ωB97X-D3(BJ) gives gaseous CF3SO3H⁺ (doublet, cation of: trifluoromethanesulfonic acid) a per-atom F Hirshfeld charge of 0.05 e, a net atomic charge of carbon in the Hirshfeld scheme of 0.34 e, a net atomic charge of sulfur in the Hirshfeld scheme of 0.61 e, a total Hirshfeld charge of the OH moiety of 0.18 e, a lowest charge from Hirshfeld population analysis on any O site without bonds to H of -0.15 e and a highest Hirshfeld net atomic charge on one oxygen with no bonded hydrogen neighbours of -0.13 e.
ωB97X-D3(BJ) gives gaseous F2⁻ (doublet, much stretched, anion of: fluorine) a per-atom F Hirshfeld charge of -0.50 e and a Hirshfeld spin density on each fluorine atom of 0.50.
ωB97X-D3(BJ) predicts that gaseous 2-C4F6⁺ (doublet, cation of: hexafluoro-2-butyne) has a per-atom F Hirshfeld charge of 0.00 e, a lowest C Hirshfeld atomic charge of 0.20 e, a maximum C partial atomic charge (Hirshfeld) of 0.29 e, a min. Hirshfeld spin on one F atom of 0.00, a highest F Hirshfeld spin population of 0.03 and a min. Hirshfeld spin on one C atom of 0.01.
ωB97X-D3(BJ) gives gaseous F2⁺ (doublet, cation of: fluorine) a per-atom F Hirshfeld charge of 0.50 e and a Hirshfeld spin density on each fluorine atom of 0.50.
ωB97X-D3(BJ) gives gaseous C2F6 (name: hexafluoroethane) a per-atom F Hirshfeld charge of -0.06 e and a per-atom C Hirshfeld charge of 0.19 e.